## polar Pca2₁ Hf0.5Zr0.5O2 with cation-site fractions of 6.25% Y and 6.25% P, zero pressure, one Hf14Zr14Y2P2O64 SQS
r2SCAN+rVV10 results
average Born effective charge of Y: 4.00 e
average Born effective charge of Hf: 5.19 e
average Born effective charge of Zr: 5.29 e
average Born effective charge of P: 4.04 e
average Born effective charge of O: -2.54 e

## ZrO2 in the tetragonal P42/nmc phase with 6.25% yttrium and 3.12% tungsten substitution on the cation sublattice, zero pressure, one Zr29Y2WO64 SQS
r2SCAN+rVV10 results
average Born effective charge of Y: 4.02 e
average Born effective charge of Zr: 5.45 e
average Born effective charge of W: 6.17 e
average Born effective charge of O: -2.69 e